Computed values

Calculations on PtGeSi (P-62m) with PBEsol yield a calculated density of 10.13 g/cm³, a mean nearest-neighbour distance of 2.565 Å, a unit-cell edge length a of 6.391 Å, a unit cell dimension c of 4.112 Å and a mean distance d_avg of the 12 nearest atoms from the Pt site of 2.857 Å. Calculations on ordered Zn0.75Cd0.25As2 (P-3m1, trigonal) with r2SCAN yield a calculated density of 6.386 g/cm³, a mean nearest-neighbour distance of 2.641 Å, a unit-cell edge length a of 7.413 Å, a unit cell dimension c of 4.961 Å, a mean interatomic distance between cadmium and its 6 nearest neighbouring atoms of 2.827 Å and a mean interatomic distance between zinc and its 6 nearest neighbouring atoms of 2.725 Å. Calculations on Mg2SeCl2 (P-3m1, trigonal) with r2SCAN+D3(BJ) yield a calculated density of 3.094 g/cm³, a mean nearest-neighbour distance of 2.554 Å, a unit-cell edge length a of 3.728 Å, a unit cell dimension c of 8.850 Å and a mean distance d_avg of the 3 nearest atoms from the Cl site of 2.522 Å. Calculations on NiCoS2 (R-3m, rhombohedral) with r2SCAN yield a calculated density of 4.903 g/cm³, a mean nearest-neighbour distance of 2.150 Å, a unit-cell edge length a of 3.274 Å, a unit cell dimension c of 19.89 Å and a mean distance d_avg of the 4 nearest atoms from the S site of 2.207 Å. With r2SCAN+D3(BJ), we obtain for MgVPO2F8 (Cm, monoclinic) a calculated density of 2.786 g/cm³, a mean nearest-neighbour distance of 1.675 Å, a unit-cell parameter b of 6.136 Å, a conventional unit cell angle β of 118.7 deg and an average P-site bond length (first coordination sphere) of 1.444 Å. Calculations on InScZnO4 (R3m, rhombohedral) with r2SCAN yield a calculated density of 5.402 g/cm³, a mean nearest-neighbour distance of 2.034 Å, a unit-cell edge length a of 3.412 Å, a unit cell dimension c of 26.45 Å and a mean distance d_avg of the 5 nearest atoms from the Sc site of 2.031 Å. Calculations on La2RuLi3 (R-3m, rhombohedral) with r2SCAN yield a calculated density of 5.155 g/cm³, a mean nearest-neighbour distance of 2.839 Å, a unit-cell edge length a of 5.216 Å, a unit cell dimension c of 16.39 Å and a mean distance d_avg of the 6 nearest atoms from the Li site of 2.779 Å. Calculations on rock-salt NbC (Fm-3m, cubic) (-1% isotropic strain within the (110) plane) with r2SCAN yield a calculated density of 7.845 g/cm³, a mean nearest-neighbour distance of 2.219 Å, a shortest center-to-vertex distance in the C coordination polyhedron of 2.219 Å, a longest C–X distance (X = first-shell neighbor) of 2.237 Å and a lattice strain perpendicular to the (110) planes of 0.681 %. When unstrained NbC (cubic, Fm-3m) is measured, the density is 7.82 g/cm³ (theoretical (fully dense)).